First-principles data

According to DD-r2SCANH with spin-orbit coupling, InGa₂P₃ in I4̄m2, no. 119 has a bandgap difference (lowest direct − fundamental, DD-r2SCANH) of 0.00 eV.
According to DD-r2SCANH with spin-orbit coupling, BeGeN2 in Pna21 has a bandgap difference (lowest direct − fundamental, DD-r2SCANH) of 0.00 eV.
At the DD-r2SCANH level, magnesium cyanamide (MgCN₂) in R3̄m, no. 166 shows a bandgap difference (lowest direct − fundamental, DD-r2SCANH) of 0.70 eV.
According to DD-r2SCANH with spin-orbit coupling, calcium pyroniobate (Ca₂Nb₂O₇) in Cc, no. 9 has a bandgap difference (lowest direct − fundamental, DD-r2SCANH) of 0.01 eV.
At the DD-r2SCANH level, LiMgAlP₂ in I4̄, no. 82 shows a bandgap difference (lowest direct − fundamental, DD-r2SCANH) of 0.00 eV.
At the DD-r2SCANH with spin-orbit coupling level, Na₂SbAsSe₄ in P1, no. 1 shows a bandgap difference (lowest direct − fundamental, DD-r2SCANH) of 0.00 eV.
At the DD-r2SCANH with spin-orbit coupling level, Cs₂ReN₃ in Cc, no. 9 shows a bandgap difference (lowest direct − fundamental, DD-r2SCANH) of 0.11 eV.
At the DD-r2SCANH with spin-orbit coupling level, LiZnSiB6 in Cmce shows a bandgap difference (lowest direct − fundamental, DD-r2SCANH) of 0.14 eV.
According to DD-r2SCANH with spin-orbit coupling, CsCu3Se2 in C2/m has a bandgap difference (lowest direct − fundamental, DD-r2SCANH) of 0.00 eV.
At the DD-r2SCANH with spin-orbit coupling level, ZnBe₄Se₅ in I4̄m2, no. 119 shows a bandgap difference (lowest direct − fundamental, DD-r2SCANH) of 0.08 eV.
At the DD-r2SCANH with spin-orbit coupling level, KSbP2S6 in P1 shows a bandgap difference (lowest direct − fundamental, DD-r2SCANH) of 0.19 eV.
According to DD-r2SCANH with spin-orbit coupling, InGaSe3 in Cc has a bandgap difference (lowest direct − fundamental, DD-r2SCANH) of 0.00 eV.
According to DD-r2SCANH with spin-orbit coupling, Zn₂Sc₂O₅ in R3m, no. 160 has a bandgap difference (lowest direct − fundamental, DD-r2SCANH) of 0.00 eV.
According to DD-r2SCANH with spin-orbit coupling, TlCu₂SbS₄ in Ama2, no. 40 has a bandgap difference (lowest direct − fundamental, DD-r2SCANH) of 0.00 eV.
According to DD-r2SCANH with spin-orbit coupling, CsAsO₃ in P4̄2₁c, no. 114 has a bandgap difference (lowest direct − fundamental, DD-r2SCANH) of 0.00 eV.
At the DD-r2SCANH with spin-orbit coupling level, LiGaTi₂O₆ in C2/m, no. 12 shows a bandgap difference (lowest direct − fundamental, DD-r2SCANH) of 0.24 eV.
According to DD-r2SCANH with spin-orbit coupling, strontium pyroniobate (Sr₂Nb₂O₇) in Ima2, no. 46 has a bandgap difference (lowest direct − fundamental, DD-r2SCANH) of 0.21 eV.
At the DD-r2SCANH with spin-orbit coupling level, GeSi₂ in P4₂/ncm, no. 138 shows a bandgap difference (lowest direct − fundamental, DD-r2SCANH) of 0.97 eV.
At the DD-r2SCANH with spin-orbit coupling level, Ca₃CdO₄ in I4/mmm, no. 139 shows a bandgap difference (lowest direct − fundamental, DD-r2SCANH) of 0.85 eV.
At the DD-r2SCANH with spin-orbit coupling level, ZnAl₂SiAs₄ in I4̄2m, no. 121 shows a bandgap difference (lowest direct − fundamental, DD-r2SCANH) of 0.00 eV.
According to DD-r2SCANH, Be6Al4Si8C11N4 in Cm has a bandgap difference (lowest direct − fundamental, DD-r2SCANH) of 0.08 eV.
At the DD-r2SCANH with spin-orbit coupling level, Cs₃BiSe₃ in P2₁3, no. 198 shows a bandgap difference (lowest direct − fundamental, DD-r2SCANH) of 0.00 eV.
According to DD-r2SCANH with spin-orbit coupling, bixbyite indium oxide in Ia3̄, no. 206 has a bandgap difference (lowest direct − fundamental, DD-r2SCANH) of 0.00 eV.
According to DD-r2SCANH with spin-orbit coupling, Ra4Ba2Hf5TiO18 in C2/m has a bandgap difference (lowest direct − fundamental, DD-r2SCANH) of 0.00 eV.